First-principles data

ZrTi5N6 [C2/m], (100) surface, 19.2 Å film by PET-OMat-S (machine-learned potential) → γ_surf 1.36 J m-2
PtNiGe2 [Pmn21, #31], (100) facet, 3.6 Å thin film by SevenNet-l3i5 (machine-learned potential) → γ_surf 0.74 J m-2
Fe2Ni3Al5 [C2/m, #12], (010) facet, 4.0 Å thin film by EAM (force field) → γ_surf 1.21 J m-2
LaMn2Ge2 [I4/mmm, #139], (101) facet, 11.4 Å thin film by PBE → γ_surf 1.34 J m-2
ordered Ge0.5Sn0.5O2 [Cmmm, #65], (010) facet, 10.0 Å thin film by r2SCAN → γ_surf 1.38 J m-2
TiTaRu4Al2 [R-3m, #166], (11-20) facet, 10.7 Å thin film by PET-OMAD-S (machine-learned potential) → γ_surf 2.75 J m-2
Ti2CN [P4/mmm], (110) surface, 6.4 Å film by PBEsol → γ_surf 1.66 J m-2
TaW [Cmmm, #65], (100) facet, 14.4 Å thin film by r2SCAN → γ_surf 3.70 J m-2
ordered Si0.5Ge0.5O2 [C2221, #20], (110) facet, 15.0 Å thin film by SevenNet-0+D3(BJ) (machine-learned potential) → γ_surf 1.17 J m-2
W2Mo [Fmmm, #69], (010) facet, 8.9 Å thin film by EAM (force field) → γ_surf 2.43 J m-2
niobium diarsenide [C2/m, #12], (100) facet, 8.2 Å thin film by LDA (remark: doubtful: it includes the strain energy of another functional's geometry) → γ_surf 1.68 J m-2
chalcopyrite copper aluminum ditelluride, (110) facet, 6.5 Å thin film by PBE → γ_surf 0.28 J m-2